First-principles data

* C$_{7}$H$_{6}$AuCl$_{3}$N$_{2}$ in Cc: r2SCAN+rVV10 shifted to the HSE06 gap direct absorption edge (α = 1 μm⁻¹) 2.84 eV, computed blueshift of the absorption onset from the bandgap 0.23 eV, direct absorption edge (α = 10 μm⁻¹) 2.87 eV, absorption coefficient at 589 nm from direct transitions 0.00 per μm, photovoltaic efficiency limit of a 0.5 μm film from direct optical transitions 5.9 %